We ran r2SCAN on cleavage along the (310) plane of C (carbon) [Fd$\bar{3}$m] (remark: this method missed its lab check; leaves out plastic flow and lattice trapping) and found that its mode I critical stress intensity factor from the Griffith criterion, minimized over crack-front directions is 3.72 MPa m^0.5 and its Griffith K_Ic for the toughest crack-front direction is 3.76 MPa m^0.5.
We ran r2SCAN on cleavage along the (110) plane of BaZrO$_3$ (barium zirconate) [Pm$\bar{3}$m] (cubic ABX3 perovskite lattice) (remark: this method missed its lab check; leaves out plastic flow and lattice trapping) and found that its mode I critical stress intensity factor from the Griffith criterion, minimized over crack-front directions is 0.84 MPa m^0.5 and its Griffith K_Ic for the toughest crack-front direction is 0.86 MPa m^0.5.